Calculated properties

We ran LDA on a neutral magnesium vacancy (site 1 of 3) in Zn2Cd2Mg3O7 in Cm, no. 8 (42-atom supercell, referenced to the pure elements) (remark: doubtful: it includes the strain energy of another functional's geometry) and found that its defect formation energy is 9.08 eV.
When a neutral Au-on-Co antisite in Hf5Co2Au in I4/mcm (32-atom cell, from the pure elements) is calculated with HSE (remark: doubtful: it includes the strain energy of another functional's geometry), the defect formation energy is -0.62 eV.
We ran LDA on a neutral barium vacancy in double perovskite BiLuBa2O6 (30-atom supercell, referenced to the pure elements) (remark: doubtful: it includes the strain energy of another functional's geometry) and found that its defect formation energy is 9.55 eV.
When a neutral native nitrogen interstitial in Sr6N2OF3 in C2/m, no. 12 (36-atom supercell, referenced to the pure elements) is calculated with r²SCAN, the defect formation energy is -3.55 eV.
When a neutral C interstitial in Y5C in R-3m (24-atom cell, Y-rich) is calculated with PET-MAD-S 1.6 (machine-learned potential), the defect formation energy is 0.05 eV.
We ran HSE on neutral bismuth on the calcium site in ordered Sr0.5Ca0.5Bi3 in P4/mmm, no. 123 (32-atom supercell, referenced to the pure elements) (remark: doubtful: it includes the strain energy of another functional's geometry) and found that its defect formation energy is 3.01 eV.
When a neutral lead vacancy in TaAlPb2O6 in Fm-3m, no. 225 (30-atom supercell, referenced to the pure elements) is calculated with r²SCAN, the defect formation energy is 4.52 eV.
We ran MACE-MPA-0 (machine-learned potential) on a neutral Al vacancy (4-fold site) in La2Zn5Al3 in P-4m2 (40-atom cell, from the pure elements) and found that its defect formation energy is 1.09 eV.
We ran HSE on a neutral native oxygen interstitial in TiYNO2 in I212121, no. 24 (40-atom supercell, referenced to the pure elements) (remark: doubtful: it includes the strain energy of another functional's geometry) and found that its defect formation energy is 1.65 eV.
We ran SevenNet-0 (machine-learned potential) on a neutral native fluorine interstitial in SrGeF6 in R-3, no. 148 (32-atom supercell, referenced to the pure elements) and found that its defect formation energy is -0.12 eV.
When a neutral zirconium vacancy in AuTiZr2 in P4/mmm, no. 123 (32-atom supercell, referenced to the pure elements) is calculated with PET-OMat-S (machine-learned potential), the defect formation energy is 2.37 eV.
When a neutral silver vacancy (site 3 of 3) in Sn3ZnAg4Sr2 in P-4m2, no. 115 (30-atom supercell, referenced to the pure elements) is calculated with PET-OMat-S (machine-learned potential), the defect formation energy is 0.39 eV.